DFT results

We ran r2SCAN on MgZrCoRh in P-42m (on the lattice of MgZrRuRh) and found that its density of states within about 0.4 eV of the Fermi level is 0.418 states/eV per atom, its shear modulus (Hill average) is 59.79 GPa, its Young's modulus (Hill average) is 153.9 GPa, its elastic constant C11 is 192.2 GPa, its elastic constant C12 is 105.7 GPa and its elastic constant C13 is 72.54 GPa.